First-principles data

| Compound | Space group | Method | Average distance from Pt to its 12 nearest neighbors [angstrom] | Average distance from Pd to its 12 nearest neighbors [angstrom] |
|---|---|---|---|---|
| Sc2PdPt3Zn3 | Cm | r2SCAN | 2.814 | 2.805 |